Simulation summary

We ran DFT (r2SCAN) on Sb$_{Mg}$ (site 3 of 3) in rhombohedral ordered Mg$_{0.375}$Zn$_{0.625}$O (R3m) (1/9 substitution) and found that its lattice parameter a is 3.247 Å, its lattice constant c is 63.54 Å, its ⟨d⟩ from the doped site to its 4 NNs is 2.303 Å and its volume change per atom is 2.397 %.

We ran DFT (r2SCAN) on tetragonal O$_{6}$TaTi$_{2}$ (P4$_{2}$/mnm) and found that its lattice parameter a is 4.690 Å, its lattice constant c is 8.980 Å, its density is 6.265 g/cm^3, its average distance from each atom to its closest neighbor is 1.977 Å and its minimum nearest-neighbour distance is 1.971 Å.

We ran HSE12s on hexagonal ordered Sc$_{5}$Sb$_{1.5}$As$_{1.5}$ (P-62m) and found that its DOS within ~0.4 eV of E$_{F}$ is 0.616 states/eV per atom.

We ran DFT (PBEsol) on orthorhombic LaLuS$_{3}$ (Pnma) and found that its electron effective mass is 0.99 m₀.